| formula | symmetry | system | functional | remark | result |
|---|---|---|---|---|---|
| Ti2NbMoN4 | P-3m1 | Sb substituting for Mo, 1 in 4 | DFT-PBE | doubtful: it includes the strain energy of another functional's geometry | energy of substitution 5.2 eV |
| HfZrC | Pmn21 | Ti substituting for Hf, 1 in 8 | DFT (LDA) | - | density of states within about 0.4 eV of the Fermi energy 0.666 states/eV per atom |
| Ge₃Si | P3m1 | (11-20) facet, 10.0 Å film with H-terminated surfaces | DFT-r2SCAN | - | calculated electronic band gap 1.4 eV |
| PbSiC₂ | P3m1 | neutral silicon vacancy defect (Vac_Si) (site 1 of 2), 32-atom supercell, referenced to the pure elements | DFT-PBEsol | - | defect formation energy 6.3 eV |
| ZrSiN₂F₂ | - | film, in (010) orientation,, ≈7-Å-thick layer with the outermost F substituted by H, indices in the ordered crystal's lattice basis | DFT (LDA) | - | electron affinity χ 3.2 eV |
| rock salt RbH | - | (110) facet, 8.4 Å thick film | r2SCAN+rVV10 | - | valence band maximum below the vacuum level 3.3 eV |
| HfNb₂VC₄ | R3m | - | DFT-PBE | - | lattice parameter along the a axis 3.153 angstrom; c-axis lattice parameter 30.71 angstrom |
| Cd3In2GeO8 | Cm | - | MACE-MPA-0 (machine-learned potential) | - | formation energy per atom -1.5 eV atom⁻¹ |
| Ni₂PAsS₂ | P2₁ | (001) facet, 11.3 Å thick film | DFT-PBE | - | mean nearest-neighbor separation 2.245 angstrom; film thickness t from the outermost nuclear positions 9.913 angstrom; shortest interatomic distance 2.145 angstrom |
| Zn₃CdSe₄O₁₂ | P-1 | - | DFT-r2SCAN | doubtful: it includes the strain energy of another functional's geometry | formation energy per atom -1.2 eV atom⁻¹ |
| YSc₂InN₄ | P2/m | neutral indium vacancy defect (Vac_In), 32-atom supercell, referenced to the pure elements | SevenNet-0 (machine-learned potential) | - | defect formation energy 2.4 eV |
| BaSrRuO₄ | I4mm | (100) facet, 5.8 Å thick film | DFT-PBEsol | - | density of states within about 0.2 eV of the Fermi energy 1.022 states/eV per atom |